Calculated properties

According to SevenNet-0 (machine-learned potential), ferroelectric LiNbO₃ (11-20) (5.1 Å film) has a surface energy per unit area of 0.77 J/m^2.

According to LDA, SrGaAl₂As (11-20) (#156) (8.5 Å film) (remark: doubtful: it includes the strain energy of another functional's geometry) has a surface energy per unit area of 0.75 J/m^2.

At the PBE level, ordered Zr₀.₅Hf₀.₅O₂ (010) (#11) (3.4 Å film) (remark: doubtful: it includes the strain energy of another functional's geometry) shows a surface energy per unit area of 0.89 J/m^2.

At the LDA level, the (100) surface of InAl2P3 (Imm2) (4.0 Å film) (remark: doubtful: it includes the strain energy of another functional's geometry) shows a surface energy per unit area of 0.81 J/m^2.

According to PBEsol, GeZrO₄ (010) (#65) (10.0 Å film) has a surface energy per unit area of 1.26 J/m^2.

According to SevenNet-l3i5 (machine-learned potential), TiN (001) (10.5 Å film) has a surface energy per unit area of 1.68 J/m^2.

According to PBE, LaTiTaO₆ (11-20) (#149) (10.5 Å film) has a surface energy per unit area of 0.85 J/m^2.

At the r2SCAN level, the (11-20) surface of Ge3C (P-6m2) (7.2 Å film) (remark: doubtful: it includes the strain energy of another functional's geometry) shows a surface energy per unit area of 0.08 J/m^2.